{"formula": "Σ11 (332) coincidence site lattice (CSL) boundary in Cu", "xc": "LDA (CP2K, unrelaxed, basis: double-ζ polarised, grid ry: 600, mesh ang: 27, reach ang: 12, transmission mesh ang: 130)", "specific resistance [fΩ m²]": 0.183}
{"formula": "a (11-24) grain boundary in Ru, second form", "xc": "LDA (CP2K, unrelaxed, basis: double-ζ polarised, mesh ang: 28, reach ang: 12, transmission mesh ang: 130)", "specific resistance [fΩ m²]": 0.731}